DFT results

When a Rb2HOBr(010) slab (P21/m, #11) (8.8 Å film) is calculated with DFT-PBEsol, the E_vac − E_CBM is 1.53 eV.
When a sheet of TiS2 (C2/m) (1 layer) is calculated with rVV10, the IP is 5.95 eV.
When the (100) surface of LaZnPO (P4/nmm) (8.0 Å film) is calculated with DFT-PBEsol, the E_vac − E_CBM is 2.71 eV.
When V_Cr⁰ in chromium diarsenide (Pnn2, #34) (36-atom cell) is calculated with hybrid DFT (HSE06) (remark: doubtful: the moment doesn't fit the electron count, so bands are partly filled on this k-mesh), the computed energy separation between the highest filled and lowest empty states is 0.000 eV, the net spin magnetization integrated over the cell is 2.253 μB and the largest on-site spin moment is 2.965 μB.